Computed values

| formula | symmetry | system | theory | theoretical band gap E$_{g}$ [eV] |
|---|---|---|---|---|
| scheelite-type CaWO$_{4}$ | - | - | HSE06 hybrid DFT | 5.17 |
| Pb$_{2}$Sn$_{2}$SSe$_{3}$ | Pmm2, orthorhombic | +1.5% strain along [010], no Poisson relaxation | DFT (PBEsol) | 0.00 |
| In$_{2}$GaAl$_{3}$P$_{6}$ | P3m1, trigonal | - | DFT-LDA | 0.97 |
| TiSnS$_{3}$Se | Pm, monoclinic | - | rVV10 | 0.00 |